{"compound": "CH2 on the Si(100)-(2×1):Cl surface, one Cl on every dimer atom", "system": "associative (non-dissociative) adsorption at 0.85 nm⁻²", "method": "r2SCAN+rVV10", "remark": "distant slab atoms move, so it may depend on the cell's size; at best metastable, as a reacted form is lower in r2SCAN+rVV10", "Q_Bader(adsorbate), net [e]": -0.30, "adsorbate-induced shift of the vacuum level [eV]": -0.46, "size of the Hirshfeld-partitioned spin moment on the adsorbed species [μ_B]": 0.00}
{"compound": "β-Si3N4(0001) with 6.0 NH2 and 6.0 NH per nm²", "system": "etch step (*N)2(*NH)SiH + HF(g) → (*N)2SiHF···*NH2 (HF adding across the Si-N back bond (to *NH)), 1.50 nm² cell", "method": "RPBE//r2SCAN+rVV10", "remark": "not checked against measurements", "binding energy of the reactant to the surface (negative if bound) [eV]": -0.47, "relative energy of the product (separated reactants = 0) [eV]": 0.46, "reaction energy at the most favourable site found (product relative to separated reactants) [eV]": 0.37}
{"compound": "polar orthorhombic ZrO2 with Ce substituting for 6.25% of the cations", "system": "(001) film with ε_xx = ε_yy = 0% in the film plane, one quasirandom Zr30Ce2O64 supercell, monodomain, index 1 for the long axis, index 3 for the polarization direction relative to fluorite", "method": "r²SCAN", "remark": "not checked against measurements", "elastic stiffness coefficient c11 (Voigt notation) [GPa]": 340, "elastic stiffness coefficient c22 (Voigt notation) [GPa]": 380, "elastic stiffness coefficient c33 (Voigt notation) [GPa]": 374, "elastic stiffness coefficient c23 (Voigt notation) [GPa]": 128, "elastic stiffness coefficient c13 (Voigt notation) [GPa]": 104, "elastic stiffness coefficient c12 (Voigt notation) [GPa]": 134}
{"compound": "bare W(110)", "system": "C atom (bonded to 3 H and N; one of 4 alike) of intact adsorbed SiMe2(NMe2)2, coverage 0.88 per nm²", "method": "r2SCAN ΔSCF on r2SCAN+rVV10 geometries", "remark": "not checked against measurements; at best metastable, as a reacted form is lower", "work-function-corrected C 1s BE shift (adsorbate-free surface Φ added) relative to C bonded to 3 H and N in gas-phase Me2Si(NMe2)2 [eV]": -0.20, "initial-state part of the C 1s shift (relative to C bonded to 3 H and N in gaseous SiMe2(NMe2)2, after adding the adsorbate-free surface's work function) [eV]": 2.25, "final-state (screening) part of the C 1s shift (relative to C bonded to 3 H and N in gaseous SiMe2(NMe2)2, after adding the adsorbate-free surface's work function) [eV]": -2.45}
{"compound": "HfO2(100) thin-film capacitor (tetragonal P42/nmc phase, Mo(110) electrodes, short-circuited)", "system": "8 cation planes thick, clamped to the polar phase's lattice, pseudocubic indices, fourfold axis in the plane along the polar phase's long axis, bcc Mo strained to fit the film, abrupt single-domain model, planes counted from an interface, mean of both sides", "method": "r2SCAN+rVV10", "remark": "not checked against measurements", "LDOS at E_F (cation plane 1) [per eV per cation]": 0.165, "LDOS at E_F (cation plane 2) [per eV per cation]": 0.011, "LDOS at E_F (cation plane 3) [per eV per cation]": 0.000705, "LDOS at E_F (cation plane 4) [per eV per cation]": 5.6e-05}
{"compound": "θ-Al2O3", "space_group": "C2/m", "system": "vacancy of Al next to a vacancy of O, in its lowest form at each charge", "method": "HSE", "remark": "the supercell may bias an open shell's anisotropy; not checked against measurements", "ε(0/-1) − E_VBM at ΔV/V = -1.5% (hydrostatic) [eV]": 1.635, "ε(0/-1) − E_VBM at ΔV/V = +1.5% (hydrostatic) [eV]": 1.600, "(0/-1) charge transition level above the VBM at -2% biaxial strain in the (001) plane [eV]": 1.510, "(0/-1) charge transition level above the VBM at +2% biaxial strain in the (001) plane [eV]": 1.643, "Fermi level above E_V at which the stable charge state changes between 0 and -1, at -1% strain under uniaxial stress along [100] [eV]": 1.672, "Fermi level above E_V at which the stable charge state changes between 0 and -1, at +1% strain under uniaxial stress along [100] [eV]": 1.558}
{"compound": "4H-carborundum", "system": "complex formed by a F dopant on a C site and a N dopant on a C site, most favourable atomic arrangement for each defect charge", "method": "HSE", "remark": "not checked against measurements", "ε(0/-1) − E_VBM at ΔV/V = -1.5% (hydrostatic) [eV]": 3.082, "ε(0/-1) − E_VBM at ΔV/V = +1.5% (hydrostatic) [eV]": 3.050, "(0/-1) charge transition level above the VBM at +2% biaxial strain in the (001) plane [eV]": 2.752, "thermodynamic transition level (0/-1) relative to the valence band maximum, uniaxial stress along [100] giving +1% strain, energetically preferred orientation [eV]": 3.021}
{"compound": "rutile germanium(IV) oxide", "system": "F diffusing interstitially, path: the lowest for long-range travel along one line, charge -1", "method": "HSE", "remark": "not checked against measurements", "migration energy [eV]": 0.07}
{"compound": "tantalum(IV) carbide", "space_group": "Fm-3m", "system": "1/2[1-10](110) slip, ε_zz = +3% (z ∥ plane normal), enthalpy at the corresponding fixed σ_zz", "method": "PBEsol on r2SCAN geometries", "remark": "not checked against measurements", "unstable stacking energy, atoms relaxed only perpendicular to the fault plane [mJ/m²]": 1056}
{"compound": "Ti–Tl pair (neutral atoms, isolated)", "system": "lowest-energy state found, with respect to the isolated atoms", "method": "scalar-relativistic Hartree-Fock", "remark": "not checked against measurements; lacks spin-orbit coupling, which matters here", "energy relative to the separated atoms at R = 1 Å [eV]": 186.0, "energy relative to the separated atoms at R = 1.1 Å [eV]": 124.0, "energy relative to the separated atoms at R = 1.2 Å [eV]": 84.32, "energy relative to the separated atoms at R = 1.3 Å [eV]": 58.20, "energy relative to the separated atoms at R = 1.4 Å [eV]": 40.68, "energy relative to the separated atoms at R = 1.5 Å [eV]": 28.74}
{"compound": "fluorinated m-HfO2(-111) slab with 18.3 F atoms per nm² of surface", "system": "C atom (bonded to 3 H and N; one of 2 alike) of intact adsorbed SiMe3(NMe2), at a coverage of 0.76/nm²", "method": "PBEsol ΔSCF on r2SCAN+rVV10 geometries", "remark": "not checked against measurements; the surface is metastable, as it has a lower form; a bond of the surface opens", "C 1s BE shift referenced to C attached to 3 H and one N in TMSDMA vapor [eV]": 1.43}
{"compound": "Bi adatom on freestanding monolayer 1T-PtS2", "method": "r2SCAN+rVV10", "remark": "depends on the cell's size; not checked against measurements", "energy of formation when neutral, from solid bismuth [eV]": 1.73}
{"compound": "C2H6_ads → C2H5_ads + H_ads on silicon-terminated CoSi2(111)", "method": "harmonic transition-state theory on r2SCAN+rVV10//rev-vdW-DF2", "remark": "the same calculation in rev-vdW-DF2 missed its lab check on barriers", "log10 of the rate constant of the forward reaction in s⁻¹ at 200 °C": 1.2, "log10 of the rate constant of the forward reaction in s⁻¹ at 300 °C": 2.9, "log10 of the rate constant of the forward reaction in s⁻¹ at 400 °C": 4.1, "lg(k_rev/s⁻¹) at 300 °C, site-normalised, unit coverages": 0.8, "log10 of the reaction probability per incident gas molecule at 300 °C": -9.3}
{"compound": "Al(iBu)3 adsorbed on α-cristobalite SiO2(101) with 4.9 single silanols per nm²", "system": "coverage 0.61 per nm², intact", "method": "RPBE-D3//r2SCAN+rVV10", "remark": "the same calculation in r2SCAN+rVV10 missed its lab check", "E_ads (negative for stable adsorption) [eV]": -1.21}
{"compound": "decomposition of surface-bound CH3CCH to surface-bound CH3C and CH on silicon-terminated C54-TiSi2(111)", "method": "optB88-vdW//rev-vdW-DF2", "remark": "not checked against measurements", "reaction energy relative to isolated adsorbed species, without coadsorbate interactions [eV]": 0.57}
{"compound": "the gas-phase dissociative electron attachment e⁻ + Pt(MeCp) → Pt + MeCp⁻", "method": "r2SCAN-D4//ωB97X-D3(BJ)", "remark": "not checked against measurements; a ground state's spin is unsure", "0 K thermochemical limit for the reaction [eV]": 1.41}